Simulation summary

Calculations on Y3SiN (Cmcm) with PET-OMat-S (machine-learned potential) yield a lowest zone-centre optic mode frequency (negative when imaginary) of 78.86 cm^-1.

With DFT-PBEsol, we obtain for Na2YBiTe4 (No. 10) a lowest zone-centre optic mode frequency (negative when imaginary) of 33.68 cm^-1.

Calculations on Ba4Pt (Pm-3m) with HISS yield a lowest zone-centre optic mode frequency (negative when imaginary) of 43.90 cm^-1.

Calculations on Pb2TiO3F2 (No. 129) with SevenNet-l3i5 (machine-learned potential) yield a lowest zone-centre optic mode frequency (negative when imaginary) of -42.81 cm^-1.

With rev-vdW-DF2, we obtain for Sr2N (strontium subnitride) (No. 166) (at the lattice parameters of Ca2N) a lowest zone-centre optic mode frequency (negative when imaginary) of 114.5 cm^-1.

Calculations on Pd4AuCuSn2 (Pmmm) (-4.5% biaxial strain in the (001) plane, other dimensions held) with DFT-PBEsol yield a lowest zone-centre optic mode frequency (negative when imaginary) of 72.83 cm^-1.

With DFT-PBEsol, we obtain for Ir2Pb (No. 62) a lowest zone-centre optic mode frequency (negative when imaginary) of 50.25 cm^-1.

Calculations on AlB4N3P2 (No. 160) with PET-MAD-S 1.6 (machine-learned potential) yield a lowest zone-centre optic mode frequency (negative when imaginary) of 160.7 cm^-1.

Calculations on SiGe (P-6m2) (+1.5% biaxial strain in the (10-10) plane) with DFT-PBEsol yield a lowest zone-centre optic mode frequency (negative when imaginary) of 61.25 cm^-1.

Calculations on double perovskite Pb2FeMoO6 with MACE-MPA-0 (machine-learned potential) yield a lowest zone-centre optic mode frequency (negative when imaginary) of -142.5 cm^-1.

With rVV10, we obtain for C6H3I3 (No. 19) (under 6 GPa) a lowest zone-centre optic mode frequency (negative when imaginary) of 36.87 cm^-1.

With PET-OMat-S (machine-learned potential), we obtain for VNiSi3 (No. 65) (remark: doubtful: it relaxed to a cell whose proportions differ from the given one's by over 8%) a lowest zone-centre optic mode frequency (negative when imaginary) of 63.69 cm^-1.

Calculations on CsScMnBr6 (P312) with PET-OMat-S (machine-learned potential) yield a lowest zone-centre optic mode frequency (negative when imaginary) of 35.45 cm^-1.

With GAM, we obtain for Tl2GeClBr3 (Immm) a lowest zone-centre optic mode frequency (negative when imaginary) of -129.8 cm^-1, a strong optical absorption onset E_onset at 10 μm⁻¹ of 2.380 eV, a reflectance R at λ = 589 nm of 20.93 %, a refractive index at a wavelength of 589 nm of 2.612 and an optical extinction coefficient at a wavelength of 193 nm of 1.228.

Calculations on Zr2ZnAl (No. 123) with SevenNet-l3i5 (machine-learned potential) (remark: doubtful: it relaxed to a cell whose proportions differ from the given one's by over 8%) yield a lowest zone-centre optic mode frequency (negative when imaginary) of 121.1 cm^-1.

With DFT-r2SCAN, we obtain for YTaO4 (P-4m2) (at 5 GPa) a lowest zone-centre optic mode frequency (negative when imaginary) of -165.8 cm^-1.

With optB88-vdW, we obtain for LaTlS2 (No. 166) a lowest zone-centre optic mode frequency (negative when imaginary) of 41.97 cm^-1.

With DFT-PBEsol, we obtain for LaCu5 (No. 216) a lowest zone-centre optic mode frequency (negative when imaginary) of 88.80 cm^-1.

Calculations on Zr6ZnBi2 (P-62m) with DFT-PBEsol yield a lowest zone-centre optic mode frequency (negative when imaginary) of 79.72 cm^-1.

Calculations on CdBAsO5 (No. 152) with MACE-MPA-0 (machine-learned potential) yield a lowest zone-centre optic mode frequency (negative when imaginary) of -117.8 cm^-1.

With rVV10, we obtain for C18H14O2S2 (No. 2) (under 4 GPa) a lowest zone-centre optic mode frequency (negative when imaginary) of 73.21 cm^-1.

Calculations on MgZrRhIn (No. 216) with SevenNet-0 (machine-learned potential) yield a lowest zone-centre optic mode frequency (negative when imaginary) of 69.42 cm^-1.

With MACE-MPA-0+D3(BJ) (machine-learned potential), we obtain for MgCdSn4O6 (No. 6) a lowest zone-centre optic mode frequency (negative when imaginary) of 41.79 cm^-1.

Calculations on CaLaCo4Ge4 (No. 123) with PET-OMat-S (machine-learned potential) yield a lowest zone-centre optic mode frequency (negative when imaginary) of 82.99 cm^-1.